Computed values

At the r2SCAN on HSE06 geometries level, aluminum-site germanium complexed with aluminum-site scandium (GeAl–ScAl) in wurtzite AlN [P6₃mc, No. 186] (charge 0, spin 1/2, about C1 symmetry, nucleus: N with 2 Al at 1.84 to 1.86 Å, 1 Ge at 1.89 Å and 1 Sc at 2.08 Å, 1.89 Å from the atom with the most spin) (remark: this charge is never the stable one; in a test radical the isotropic part was over 25% off the all-electron value) shows an isotropic ¹⁴N hyperfine coupling a of 39.4 MHz and an axial ¹⁴N hyperfine coupling b (A∥ = a + 2b) of 5.33 MHz.
At the PBEsol on HSE06 geometries level, oxygen-site nitrogen complexed with tin-site antimony (NO–SbSn) in rutile SnO₂ [P4₂/mnm, No. 136] (charge +1, spin 1/2, about Cs symmetry, nucleus: N with 1 Sb at 2.07 Å and 2 Sn at 2.14 Å, part of the defect and with the most spin) shows an isotropic ¹⁴N hyperfine coupling a of 23.0 MHz, an axial ¹⁴N hyperfine coupling b (A∥ = a + 2b) of 36.8 MHz, a quadrupole coupling eQVzz/h of ¹⁴N of 3.09 MHz and a net spin on the atom (in its Voronoi cell) of 0.828 electrons.
According to DD-PBE0 on HSE06 geometries, nitrogen-site carbon complexed with boron-site magnesium (CN–MgB) in BN [F4̄3m, No. 216] (charge +1, spin 1/2, about C1 symmetry, nucleus: N with 3 B at 1.50 to 1.52 Å and 1 Mg at 1.86 Å, 2.91 Å from the atom with the most spin) (remark: probably depends on the cell's size) has an isotropic ¹⁴N hyperfine coupling a of 2.32 MHz, an axial ¹⁴N hyperfine coupling b (A∥ = a + 2b) of 3.83 MHz, a quadrupole coupling eQVzz/h of ¹⁴N of -2.53 MHz and a net spin on the atom (in its Voronoi cell) of 0.063 electrons.
According to PBEsol on HSE06 geometries, gallium-site cadmium complexed with nitrogen-site phosphorus (CdGa–PN) in wurtzite GaN [P6₃mc, No. 186] (charge 0, spin 1/2, about Cs symmetry, nucleus: N with 3 Ga at 1.90 to 1.92 Å and 1 Cd at 2.13 Å, 3.46 Å from the atom with the most spin, mean of 3 alike) has an isotropic ¹⁴N hyperfine coupling a of 3.04 MHz, an axial ¹⁴N hyperfine coupling b (A∥ = a + 2b) of 3.69 MHz, a quadrupole coupling eQVzz/h of ¹⁴N of -0.57 MHz and a net spin on the atom (in its Voronoi cell) of 0.071 electrons.
At the DFT-HSE06 level, silicon-site bismuth (BiSi) in sinoite (Si₂N₂O) (charge -2, spin 1/2, about C1 symmetry, nucleus: N with 2 Si at 1.64 Å, 2.65 Å from the atom with the most spin) (remark: this charge is never the stable one) shows an isotropic ¹⁴N hyperfine coupling a of 34.8 MHz, an axial ¹⁴N hyperfine coupling b (A∥ = a + 2b) of 5.55 MHz, a net spin on the atom (in its Voronoi cell) of 0.120 electrons, a net s spin on the atom (in its PAW sphere) of 0.012 electrons and a net p spin on the atom (in its PAW sphere) of 0.073 electrons.
At the DFT-HSE06 level, silicon-site osmium (OsSi) in β-Si₃N₄ (charge +1, spin 1/2, about Cs symmetry, nucleus: N with 2 Si at 1.75 Å and 1 Os at 1.96 Å, 1.96 Å from the atom with the most spin) shows an isotropic ¹⁴N hyperfine coupling a of -4.55 MHz, an axial ¹⁴N hyperfine coupling b (A∥ = a + 2b) of 1.36 MHz, a quadrupole coupling eQVzz/h of ¹⁴N of -2.95 MHz, a field-gradient asymmetry η of 0.58, a net spin on the atom (in its Voronoi cell) of 0.026 electrons and a net s spin on the atom (in its PAW sphere) of -0.002 electrons.
At the DD-PBE0 on HSE06 geometries level, oxygen-site nitrogen complexed with the hydrogen interstitial (N_O–Hᵢ) in hexagonal La₂O₃ (charge +1, spin 1/2, on the O site with 6 La at a mean 2.73 Å, about C1 symmetry, nucleus: N with 1 H at 1.03 Å and 6 La at 2.78 to 2.92 Å, part of the defect and with the most spin) (remark: this charge is never the stable one) shows an isotropic ¹⁴N hyperfine coupling a of 18.5 MHz, an axial ¹⁴N hyperfine coupling b (A∥ = a + 2b) of 37.6 MHz, a quadrupole coupling eQVzz/h of ¹⁴N of -5.50 MHz and a net spin on the atom (in its Voronoi cell) of 0.789 electrons.
At the PBEsol on HSE06 geometries level, oxygen-site nitrogen complexed with indium-site zinc (NO–ZnIn) in bixbyite In₂O₃ [Ia3̄, No. 206] (charge +1, spin 1/2, on the In site with 6 O at a mean 2.19 Å, about C1 symmetry, nucleus: N with 1 O at 1.37 Å and 2 In at 2.27 to 2.29 Å, part of the defect and with the most spin) shows an isotropic ¹⁴N hyperfine coupling a of 20.3 MHz, an axial ¹⁴N hyperfine coupling b (A∥ = a + 2b) of 30.2 MHz, a quadrupole coupling eQVzz/h of ¹⁴N of -5.12 MHz and a net spin on the atom (in its Voronoi cell) of 0.598 electrons.
At the DD-PBE0 on HSE06 geometries level, a gallium-on-arsenic antisite defect complexed with arsenic-site nitrogen (GaAs–NAs) in zinc-blende GaAs [F4̄3m, No. 216] (charge +1, spin 1/2, about C1 symmetry, nucleus: N with 4 Ga at 2.03 to 2.07 Å, part of the defect, 3.99 Å from the atom with the most spin) shows an isotropic ¹⁴N hyperfine coupling a of -0.40 MHz, an axial ¹⁴N hyperfine coupling b (A∥ = a + 2b) of 0.33 MHz, a quadrupole coupling eQVzz/h of ¹⁴N of -0.23 MHz and a net spin on the atom (in its Voronoi cell) of 0.003 electrons.